Computed values

compound & space group & theory & remark & result \\
\hline
Ca$_{3}$Au$_{5}$ & P-62m, no. 189 & r2SCAN meta-GGA & - & heat of formation -0.8 eV per atom \\
AgCuCdSiSe$_{4}$ & I-4, no. 82 & r2SCAN+rVV10 & - & density ρ 5.53 g cm⁻³; energy relative to competing phases 18 meV atom⁻¹; cohesive energy of the solid 3.46 eV per atom \\
Cs$_{2}$RbYBr$_{6}$ (111) & Fm-3m, no. 225 & r2SCAN meta-GGA & perhaps lowered by a distortion & E$_{surf}$ 0.1 J/m2 \\
Sn$_{6}$GeO$_{8}$ & F-43m, no. 216 & a search for surface states (r2SCAN) & a learned potential puts a cut that couldn't be used 0.30 J/m² lower & calculated in-gap extent of unoccupied surface states below the bulk CBM 0.04 eV; calculated in-gap extent of occupied surface states above the bulk VBM 0.04 eV; calculated total in-gap energy width of surface states 0.08 eV \\